Computed values

Compound, Case, Theory, Remark, d(Co–C) at the transition state for the bond being cleaved [Å], "Magnitude of the imaginary vibrational wavenumber at the saddle point, slab kept rigid [cm-1]", net adsorbate charge at the transition state from Bader analysis [e], ZPE correction to the forward barrier [eV]
reaction Co(CH3N(CH3)CH2CHN(CH3)CH3)Cl* → CoCl* + CH3N(CH3)CH2CHN(CH3)CH3* on Co(0001), -, rev-vdW-DF2, an earlier saddle may be higher, 2.53, 108, -0.40, -0.07
dissociation of Co(CH2CHCH2)(CO)3* into Co(CO)3* and CH2CHCH2* on the Co/Si-terminated CoSi(100) surface precovered with 14.1 Si atoms per nm², slab cell with a surface area of 1.56 nm², rev-vdW-DF2, "the barrier may be far too high, as the path may not begin at the reactant's lowest pose; the surface itself rearranges; DFT didn't follow the whole path", 2.11, 86, -0.03, -0.05